{"formula": "intermetallic ScPt3Al2", "sg": "P6_3/mmc, hexagonal", "xc": "r2SCAN", "average interband ε₂ between 800 and 2500 nm": 29}
{"formula": "Pt4Cd3Al", "sg": "P4/mmm", "xc": "r2SCAN", "average interband ε₂ between 800 and 2500 nm": 32}
{"formula": "Rh4Hf3Ge2Si2", "sg": "Immm, orthorhombic", "xc": "r2SCAN", "average interband ε₂ between 800 and 2500 nm": 23}
{"formula": "CaPd2Sb", "sg": "Pnma", "xc": "r2SCAN", "average interband ε₂ between 800 and 2500 nm": 18}